DFT results

Compound	Symmetry	Case	Functional	Remark	Thermoelectric power at 900 K and a carrier density of 1e+18 cm⁻³ [μV K⁻¹]	Thermoelectric power at 900 K and a carrier density of 1e+19 cm⁻³ [μV K⁻¹]	Thermoelectric power at 900 K and a carrier density of 1e+20 cm⁻³ [μV K⁻¹]	Thermoelectric power at 900 K and a carrier density of 1e+21 cm⁻³ [μV K⁻¹]
monoclinic SrTiGe$_{2}$O$_{7}$	C2, no. 5	n-type carriers	r2SCAN + SOC	The electrons are so heavy that they may hop rather than move in bands, which the calculation assumes	-821	-623	-424	-222
olivine-type Mg$_{2}$SnS$_{4}$	-	holes in the valence band	r2SCAN + SOC	-	782	584	386	193